1. zinc blende GeSi: Boltzmann transport at a constant relaxation time (r2SCAN's bands fitted to HSE06's, with spin-orbit coupling) peak thermoelectric power factor (PF) for electrons at 600 K with a constant relaxation time of 10 fs 44.1 μW/(cm K²), maximum n-type power factor along the best axis at 600 K (τ = 10 fs) 44.1 μW/(cm K²), maximum p-type power factor at 600 K (τ = 10 fs) 33.0 μW/(cm K²), (S²σ)_max for hole doping along the highest-PF axis (CRTA, τ = 10 fs, T = 600 K) 33.0 μW/(cm K²), electron transport effective mass at 600 K and a carrier density of 10²¹ cm⁻³ 0.37 m₀, Seebeck coefficient at 600 K and an electron concentration of 10²¹ cm⁻³ in the constant relaxation time approximation -76 μV/K
2. ZnAs2 in P21/c: perturbation theory (r2SCAN) high-frequency dielectric constant used as input to AMSET 11.4
3. Hf7ZrO16 in I-4m2: r2SCAN+rVV10 formation energy -3.8 eV atom⁻¹
4. chalcopyrite ZnSiAs2: r2SCAN+rVV10 maximum thickness-mode coupling k_t² for longitudinal bulk acoustic waves 0.0 %, highest longitudinal piezoelectric charge constant 0.599 pC/N, highest longitudinal piezoelectric stress constant 0.07 C/m², highest e31,f of a substrate-clamped film 0.13 C/m², g_33,max 5.4 mV m/N, (e31,f²/ε)_max 0.1 GPa
5. TaNb2C2 in C2/c, No. 15, spin-orbit: if heavy: the Boltzmann equation for a metal (r2SCAN, scaled by Ziman's formula, with PBEsol's spin-orbit correction) phonon-limited resistivity at 77 K from the Ziman formula (r2SCAN, including any spin-orbit correction) 2.58 micro-ohm cm
6. BaCu3As2 in C2/m: phonons alone in r2SCAN, at 300 K electronic mean free path ℓ at T = 300 K calculated with r²SCAN 5.7 nm
7. Ag3SbTe3 in R-3, No. 148: r2SCAN+rVV10 shear modulus 18 GPa, Young's modulus of elasticity 47 GPa
8. RbZn4P3 in P4/mmm, No. 123, (001) facet: r2SCAN+rVV10 ionization energy 1.6 eV